Within HSE06, C15H11ClO4 (P21) is found to have a calculated bandgap of 3.74 eV.